Task: estimate the r2SCAN result for the (112) surface of Nb2W3 [I4/mmm].
Answer: WF 4.19 eV

Q: What does HSE06 give for rhombohedral neodymium oxyfluoride (remark: 4f levels left out)?
A: The computed lowest direct bandgap is 6.03 eV and the computed Eg^SOC is 6.01 eV.